Task: estimate the HSE06 on r2SCAN geometries result for an O atom (bonded to 3 In at 2.10 to 2.23 Å) in amorphous In-Ga-Zn oxide (In:Ga:Zn = 2:1:3) (defect-free, quenched sample 3) (remark: such values missed their lab check; a learned potential made the glass).
Answer: quadrupole coupling C_Q of ¹⁷O 2.50 MHz

Task: estimate the DD-RSH-CAM result for an erbium atom occupying an aluminum lattice site in alpha-aluminum oxide (R-3c, No. 167) (remark: this charge state isn't settled).
Answer: distance from the Er atom to its nearest neighbour, O (charge +2) 2.01 Å and displacement of the Er atom from the lattice site (charge +2) 0.49 Å

Q: What does DD-r2SCAN give for a defect pair of a native silicon interstitial and antimony on a lattice site in diamond cubic silicon (most stable geometry for each charge state)?
A: The relaxation volume (charge 0) is 24.5 Å³, the slope of the formation energy with tensile biaxial strain in the (001) plane (charge 0, minimum over orientations) is -307 meV/%, the slope of the formation energy with tensile biaxial strain in the (001) plane (charge 0, maximum over orientations) is 41 meV/%, the slope of the formation energy with tensile strain under uniaxial stress along [110] (charge 0, minimum over orientations) is -187 meV/% and the slope of the formation energy with tensile strain under uniaxial stress along [110] (charge 0, maximum over orientations) is 25 meV/%.

Task: estimate the HSE06 on r2SCAN+rVV10 geometries result for antipolar orthorhombic (Pbca) ZrO2 with Al on 12.5% of the cation sites and compensating vacancies on 3.12% of the O sites, with the dopants filling adjacent cation planes in turn, normal to the polar phase's a axis (stress-free, Zr28Al4O62 cell) (remark: not checked against measurements).
Answer: calculated band gap (counting any defect levels) 5.1 eV

Q: What does LAK ΔSCF on r2SCAN geometries give for an O atom (bonded to 1 Si at 1.61 Å and 1 Ti at 1.96 Å with an angle of 130°; 2.4 Å from the defect's centre; 2.0 Å into the amorphous SiO2 from the electrode's outer plane) at an O vacancy (2.0 Å into the amorphous SiO2 from the electrode's outer plane) in a stack of metal-insulator-metal stack (amorphous SiO2, TiN(001) electrodes, O excess of 1.7 atoms/nm²) (remark: atoms' shifts narrowly missed their lab check; one small model of the interface; the oxide's binding energies are probably too high)?
A: The core-level O 1s binding energy (from the Fermi level, calibrated to one measured line) is 530.65 eV.

Task: estimate the harmonic transition-state theory on rev-vdW-DF2 result for the reaction Ni(tmeda)Cl2* → NiCl2* + tmeda* on Al/Ni-terminated NiAl(110) precovered with 6.1 Cl per nm² (1.64 nm² cell, tmeda: tetramethylethylenediamine) (remark: this method missed its lab check on clean surfaces' barriers; the barrier may be too high, as the path starts above the reactants' lowest state; the search may have missed a lower arrangement of the layer; the path may rise further; only an estimate, as no saddle converged; may be too fast, as any rise to the separated fragments isn't counted).
Answer: log10 of the forward rate constant in s⁻¹ (200 °C) 4.9, log10 of the forward rate constant in s⁻¹ (300 °C) 6.2 and log10 of the forward rate constant in s⁻¹ (400 °C) 7.2

Q: What does HSE06 on r2SCAN geometries give for an In atom (bonded to 5 O and 1 H; to 6 O without the defect; 1.98 Å from the defect) at interstitial H (charge -1; as H on metal; nearest metals Zn at 2.0 Å, In at 2.0 Å, Zn at 2.0 Å, Zn at 2.3 Å and Zn at 3.1 Å) in amorphous In-Zn oxide (In:Zn = 2:1) (remark: such values missed their lab check, which had only other elements; a learned potential made the glass; it may ionize in a larger cell; usually not the lowest form at this charge)?
A: The quadrupole coupling C_Q of ¹¹⁵In is -159 MHz.

Q: What does r2SCAN+rVV10 give for a polar o-phase (Pca21) Hf0.5Zr0.5O2 (010) film with 6 layers of metal ions and vacuum on both sides (polarization along c, alternating Hf/Zr cation planes, 27 Å² surface cell with 2 O added per face in a peroxo configuration) (remark: not checked against measurements)?
A: The mean bond length in cation layer 1 (counted from the face with the higher vacuum level) is 2.111 Å, the mean bond length in cation layer 2 (counted from the face with the higher vacuum level) is 2.139 Å, the mean bond length in cation layer 3 (counted from the face with the higher vacuum level) is 2.139 Å, the mean bond length in cation layer 4 (counted from the face with the higher vacuum level) is 2.134 Å, the mean bond length in cation layer 5 (counted from the face with the higher vacuum level) is 2.126 Å and the mean bond length in cation layer 6 (counted from the face with the higher vacuum level) is 2.233 Å.